r²SCAN+rVV10 run on monoclinic BaAu2SbAs (P21/m, monoclinic) finished: (ρλ)_max (worst transport axis) = 44.0 ×10⁻¹⁶ Ω m²
r2SCAN run on tetragonal Ba2Rh4InSn3 (P-4m2, tetragonal) finished: (ρλ)_max (worst transport axis) = 37.0 ×10⁻¹⁶ Ω m²
r2SCAN run on Mg3Zn2Ga (Cmmm) finished: (ρλ)_max (worst transport axis) = 9.32 ×10⁻¹⁶ Ω m²
r2SCAN run on rhombohedral Eu3Au2 (R-3, rhombohedral) finished: (ρλ)_max (worst transport axis) = 40.6 ×10⁻¹⁶ Ω m², spin polarisation of the current = -23 %